Computed values

Within DFT (r2SCAN), Si on La's site in hexagonal La2O3 [P-3m1] (net spin 1 μB at charge 0 and 0 μB at charge -1, in a metastable form at charge -1) (remark: one charge is never the lowest (negative U); depends on the cell's size; the host also self-traps holes; such values missed their lab check) is found to have an emission bandwidth at 0 K for hole capture by a center of charge -1 of 0.40 eV.